Task: estimate the r2SCAN+rVV10 result for ZnSnSbP (Cc).
Answer: mean electron mass 0.10 m_e

Task: estimate the r2SCAN result for K2C2 (I41/acd, tetragonal).
Answer: mean electron mass 1.30 m_e

Task: estimate the r2SCAN+U result for Rb2KCrOF5 (Fmm2, orthorhombic).
Answer: mean electron mass 10.00 m_e

Task: estimate the r2SCAN+rVV10 result for HgB2C8N8 (P-3m1, trigonal).
Answer: mean electron mass 1.40 m_e

Task: estimate the r2SCAN+rVV10 result for TlSmP2Se6 (P21, monoclinic).
Answer: mean electron mass 1.30 m_e

Q: What does r2SCAN give for LaZrSbO6 (P-31c, trigonal)?
A: The mean electron mass is 0.99 m_e.

Q: What does r2SCAN give for Y6C3SeS2 (C2/m, monoclinic)?
A: The mean electron mass is 0.19 m_e.

Q: What does r2SCAN+rVV10 give for Ca2ZnBi2 (Cmc21)?
A: The mean electron mass is 0.29 m_e.

Task: estimate the r2SCAN+rVV10 result for LaGaI4 (C2/m).
Answer: mean electron mass 1.90 m_e

Q: What does r2SCAN+rVV10 give for PtI3 (C2/c, monoclinic)?
A: The mean electron mass is 0.41 m_e.

Task: estimate the r2SCAN result for CsNaSnF6 (P312).
Answer: mean electron mass 0.73 m_e

Q: What does r2SCAN give for Sr6Fe(CN2)2N3 (P21212, orthorhombic)?
A: The mean electron mass is 1.50 m_e.